Calculated properties

Task: estimate the PBEsol ΔSCF on HSE06 geometries result for a Si atom (bonded to 1 O at 1.68 Å and 3 Si at 2.33 to 2.58 Å; 1.4 Å from the defect's centre; 0.7 Å into the Si from the interface) at an O vacancy (charge 0; 0.3 Å into the Si from the interface) in a stack of (001)Si/SiO2 structure (remark: atoms' shifts narrowly missed their lab check; one small model of the interface; the frozen core made Si's shifts 12% too large in test molecules).
Answer: core-level Si 2p binding-energy shift (relative to the same atom without the defect) -0.64 eV, initial-state part of the Si 2p shift (relative to the same atom without the defect) -0.17 eV and final-state (screening) part of the Si 2p shift (relative to the same atom without the defect) -0.47 eV